Calculated properties

a-In-Ga-O (cation ratio In:Ga = 1:1), O atom (bonded to 1 In and 2 Ga; 3.42 Å from the defect) at an O vacancy (charge 0; the missing O was bonded to 1 In and 2 Ga; nearest metals Ga at 1.5 Å, In at 1.6 Å, Ga at 2.6 Å, Ga at 3.3 Å and In at 3.4 Å)
functional: HSE06 on r²SCAN geometries
remark: such values missed their lab check; a learned potential made the glass
quadrupole coupling C_Q of ¹⁷O: 2.94 MHz

single Ta atom adsorbed at a close-packed step of Rh(100)
functional: r²SCAN+rVV10
remark: the program warned about an electronic state; the slab's magnetism may be an artefact
energy at the step's foot relative to the terrace: -0.460 eV

pristine Ge(001)(2×1), band of the rock of AsH2 bonded to Ge (one mode per cell) at the reacting site after the step AsH3(g) → AsH2* + H* (at the two atoms of one dimer (bare Ge and bare Ge)), lateral cell size 2.6 nm²
functional: GGA-PBEsol
remark: not checked against measurements; the product may have lower forms
infrared intensity (per cell, field normal to the surface): 2.0 km/mol

thermal ALD of Mo on Mo(111) from Mo(CH2CHCH2)Cp(CO)2, then O2, doses: 10 Pa for 2 s then 100 Pa for 10 s, with 5 s purges
functional: a mean-field microkinetic model on r²SCAN+rVV10//rev-vdW-DF2 (worse than guessing on published processes)
remark: this model missed its lab check; the growth of metal is probably false, as such processes give oxides; the precursor already loosens a ligand as it lands; the model has no sink for the precursor's carbon, so any that stays limits growth; saturation is unsure, as dense layers rebuild the surface; no growth of Mo, with solid MoO2 favoured; that may be false, as this functional puts deposition too far uphill
net Mo growth per cycle (100 °C): 0.00 atoms/nm²
net Mo growth per cycle (200 °C): 0.00 atoms/nm²

the reaction SiIOH* → OH* + SiI* on Si-terminated Mo5Si3(110)
functional: rev-vdW-DF2
remark: this method missed its lab check; the barrier may be too low, as DFT didn't follow the whole path
activation barrier from the adsorbed reactant: 0.82 eV

pristine rutile SnO2(110), ligand transfer O* + MoF6 → O-MoF5* + F*, which hands F to a top Sn atom (originally bonded to 5 O), lateral cell area of 1.29 nm²
functional: RPBE//r²SCAN+rVV10
remark: not checked against measurements; sensitive to the slab's thickness
adsorption energy before reaction (negative if bound): 0.01 eV
reaction energy (from the separated reactants to the product): -0.71 eV
reaction energy (from the separated reactants to the product, at the best site found): -0.78 eV

amorphous In-Ga-Zn-O (In:Ga:Zn = 1:1:2), O atom (bonded to 1 Ga and 2 Zn; 3.37 Å from the defect) at interstitial H (charge -1; as H on metal; nearest metals Zn at 1.6 Å, Zn at 1.9 Å, Ga at 2.5 Å, Zn at 2.6 Å and Ga at 3.0 Å)
functional: HSE06 on r²SCAN geometries
remark: such values missed their lab check; a learned potential made the glass; usually not the lowest form at this charge
quadrupole coupling C_Q of ¹⁷O: 5.39 MHz

reaction CoCp2* → Co(cyclo[CCHCHCHCH])(Cp)* + H* on Co/Si-terminated CoSi(100) precovered with 14.1 Si per nm², simulation cell of 1.56 nm² in the surface plane
functional: rev-vdW-DF2
remark: this method missed its lab check on clean surfaces' barriers
activation barrier from the adsorbed reactant: 0.57 eV
energy of the transition state relative to the gas-phase reactant: -0.66 eV
energy of the transition state less that on the clean surface, both relative to the gas: 0.55 eV